First-principles data

Compound; Symmetry; Functional; Result
Zn5Ga12O2N14(010) surface; Pnnm, no. 58; DFT-r2SCAN; surface energy σ 1.04 J m-2
Al2Si5C5N2; R3m, no. 160; DFT-HSE06; "n-type Fermi surface complexity factor Nv*K* from HSE06 3.4; me* (HSE06, lightest direction) 0.31 m_e; largest principal electron effective mass (HSE06) 0.73 m_e; minimum vertical separation between the two lowest conduction bands near the CBM (HSE06) 0.86 eV; assured HSE06 conduction-band complexity factor 3.4; assured electron density-of-states effective mass (HSE06) 0.87 m_e"